{"compound": "(Sc, V):HfO2, antipolar orthorhombic Pbca, Sc/(all cations) = 9.38%, V/(all cations) = 9.38%", "system": "0 GPa, Hf26Sc3V3O64 quasirandom supercell, single configuration", "method": "PBEsol", "remark": "not checked against measurements", "shortest edge of the pseudocubic cell [Å]": 4.950, "middle edge of the pseudocubic cell [Å]": 5.020, "longest edge of the pseudocubic cell [Å]": 5.184}
{"compound": "Ce-doped antipolar orthorhombic Pbca ZrO2 with 12.5% of the cation sites occupied by Ce", "system": "in-plane lattice fixed to the polar phase's (001) plane at 0% biaxial strain, most stable orientation of this phase, one Zr28Ce4O64 special quasirandom structure", "method": "PBEsol", "remark": "not checked against measurements", "shortest edge of the pseudocubic cell [Å]": 5.084, "middle edge of the pseudocubic cell [Å]": 5.102, "longest edge of the pseudocubic cell [Å]": 5.290}
{"compound": "N-substituted m-phase Hf0.5Zr0.5O2 (P21/c) with an anion-site N fraction of 3.12% and a compensating O-vacancy fraction of 1.56%", "system": "in-plane lattice fixed to the polar phase's (001) plane at -2% biaxial strain, most stable orientation of this phase, one Hf16Zr16O61N2 special quasirandom structure", "method": "r2SCAN", "remark": "not checked against measurements", "shortest edge of the pseudocubic cell [Å]": 4.952, "middle edge of the pseudocubic cell [Å]": 5.157, "longest edge of the pseudocubic cell [Å]": 5.392}
{"compound": "antipolar orthorhombic (Pbca) Hf0.5Zr0.5O2 with Sn on 6.25% of the cation sites", "system": "clamped to the polar phase's (001) plane at 0% biaxial strain, in its own lowest orientation, one quasi-random Hf15Zr15Sn2O64 cell", "method": "r2SCAN", "remark": "not checked against measurements", "shortest edge of the pseudocubic cell [Å]": 5.023, "middle edge of the pseudocubic cell [Å]": 5.047, "longest edge of the pseudocubic cell [Å]": 5.275}
{"compound": "Mg-doped antipolar orthorhombic Pbca Hf0.5Zr0.5O2 with 6.25% Mg on the cation sites and 3.12% charge-compensating O vacancies on the O sites", "system": "in-plane lattice fixed to the polar phase's (001) plane at -2% biaxial strain, most stable orientation of this phase, one Hf15Zr15Mg2O62 special quasirandom structure", "method": "r2SCAN+rVV10", "remark": "not checked against measurements", "shortest edge of the pseudocubic cell [Å]": 4.944, "middle edge of the pseudocubic cell [Å]": 5.116, "longest edge of the pseudocubic cell [Å]": 5.221}
{"compound": "tetragonal (P42/nmc) Hf0.5Zr0.5O2 with Sc on 6.25% of the cation sites and H on 3.12% of the anion sites", "system": "stress-free, one quasi-random Hf15Zr15Sc2O62H2 cell", "method": "PBEsol", "remark": "not checked against measurements", "shortest edge of the pseudocubic cell [Å]": 5.051, "middle edge of the pseudocubic cell [Å]": 5.051, "longest edge of the pseudocubic cell [Å]": 5.159}
{"compound": "cation-anion co-doped ZrO2 (Ta on 6.25% of metal sites, N on 3.12% of anion sites) in the antipolar orthorhombic Pbca phase", "system": "0 GPa, Zr30Ta2O62N2 quasirandom supercell, single configuration", "method": "PBEsol", "remark": "not checked against measurements", "shortest edge of the pseudocubic cell [Å]": 5.014, "middle edge of the pseudocubic cell [Å]": 5.068, "longest edge of the pseudocubic cell [Å]": 5.238}
{"compound": "tetragonal (P42/nmc) ZrO2 with Sn on 6.25% of the cation sites", "system": "clamped to the polar phase's (001) plane at 0% biaxial strain, in its own lowest orientation, one quasi-random Zr30Sn2O64 cell", "method": "PBEsol", "remark": "not checked against measurements", "shortest edge of the pseudocubic cell [Å]": 5.048, "middle edge of the pseudocubic cell [Å]": 5.071, "longest edge of the pseudocubic cell [Å]": 5.263}
{"compound": "antipolar orthorhombic (Pbca) Hf0.5Zr0.5O2 with Ba on 3.12% of the cation sites and compensating vacancies on 1.56% of the O sites", "system": "clamped to the polar phase's (111) plane at 0% biaxial strain, in its own lowest orientation, one quasi-random Zr16Hf15BaO63 cell", "method": "LDA", "remark": "not checked against measurements", "shortest edge of the pseudocubic cell [Å]": 4.985, "middle edge of the pseudocubic cell [Å]": 5.051, "longest edge of the pseudocubic cell [Å]": 5.217}
{"compound": "tetragonal (P42/nmc) ZrO2 with Ga on 3.12% of the cation sites and V on 3.12% of the cation sites", "system": "stress-free, one quasi-random Zr30GaVO64 cell", "method": "HSE06", "remark": "not checked against measurements", "shortest edge of the pseudocubic cell [Å]": 5.067, "middle edge of the pseudocubic cell [Å]": 5.072, "longest edge of the pseudocubic cell [Å]": 5.206}
{"compound": "polar orthorhombic (Pca21) HfO2 with Al on 6.25% of the cation sites and Ta on 6.25% of the cation sites", "system": "in-plane lattice fixed to the polar phase's (001) plane at -2% biaxial strain, most stable orientation of this phase, one Hf28Al2Ta2O64 special quasirandom structure", "method": "PBEsol", "remark": "not checked against measurements", "shortest edge of the pseudocubic cell [Å]": 4.881, "middle edge of the pseudocubic cell [Å]": 5.125, "longest edge of the pseudocubic cell [Å]": 5.242}
{"compound": "P21/c Hf0.75Zr0.25O2 with 6.25% of the cations replaced by Ca, charge-balanced by O vacancies at 3.12% site concentration", "system": "0 GPa, Hf23Zr7Ca2O62 quasirandom supercell, single configuration", "method": "r2SCAN+rVV10", "remark": "not checked against measurements", "shortest edge of the pseudocubic cell [Å]": 5.116, "middle edge of the pseudocubic cell [Å]": 5.208, "longest edge of the pseudocubic cell [Å]": 5.285}
{"compound": "scandium and phosphorus co-doped Hf0.5Zr0.5O2, monoclinic P21/c polymorph, 9.38% and 9.38% of cation sites respectively", "system": "0 GPa, Hf13Zr13Sc3P3O64 quasirandom supercell, single configuration", "method": "LDA", "remark": "not checked against measurements", "shortest edge of the pseudocubic cell [Å]": 5.096, "middle edge of the pseudocubic cell [Å]": 5.136, "longest edge of the pseudocubic cell [Å]": 5.293}
{"compound": "Ce-doped antipolar orthorhombic Pbca HfO2 with 6.25% of the cation sites occupied by Ce", "system": "in-plane lattice fixed to the polar phase's (001) plane at +1% biaxial strain, most stable orientation of this phase, one Hf30Ce2O64 special quasirandom structure", "method": "LDA", "remark": "not checked against measurements", "shortest edge of the pseudocubic cell [Å]": 4.943, "middle edge of the pseudocubic cell [Å]": 5.056, "longest edge of the pseudocubic cell [Å]": 5.252}
{"compound": "Ho-doped antipolar orthorhombic Pbca Hf0.5Zr0.5O2 with 6.25% Ho on the cation sites and 1.56% charge-compensating O vacancies on the O sites", "system": "0 GPa, Hf15Zr15Ho2O63 quasirandom supercell, single configuration", "method": "r2SCAN", "remark": "not checked against measurements", "shortest edge of the pseudocubic cell [Å]": 5.043, "middle edge of the pseudocubic cell [Å]": 5.108, "longest edge of the pseudocubic cell [Å]": 5.263}
{"compound": "(Al, Ta):Hf0.5Zr0.5O2, antipolar orthorhombic Pbca, Al/(all cations) = 6.25%, Ta/(all cations) = 6.25%", "system": "in-plane lattice fixed to the polar phase's (001) plane at +2% biaxial strain, most stable orientation of this phase, one Hf14Zr14Al2Ta2O64 special quasirandom structure", "method": "r2SCAN+rVV10", "remark": "not checked against measurements", "shortest edge of the pseudocubic cell [Å]": 4.896, "middle edge of the pseudocubic cell [Å]": 5.098, "longest edge of the pseudocubic cell [Å]": 5.357}